Calculations on a pair made of a La substitutional on Hf and a N substitutional on O in hafnia (HfO2) (Pca2_1) (q = +1, 3-coordinate O site, point group C1) with r²SCAN yield a N–O bond length at the defect of 1.394 Å and a total magnetic moment (spin contribution) of 1 μ_B.

With RPBE at r²SCAN's lattice, we obtain for a pair made of a N substitutional on O and a Zn substitutional on Ga in monoclinic gallium(III) oxide (C1-symmetric configuration at the Ga (CN 4) and O (CN 3) positions, charge +2) a N–O bond length at the defect of 1.280 Å.

Calculations on a pair made of an Al substitutional on Si and a N substitutional on O in zirconium silicate (ZrSiO4) (I4_1/amd) (defect charge +3, C1 point symmetry) with RPBE at r²SCAN's lattice yield a N–O bond length at the defect of 1.174 Å.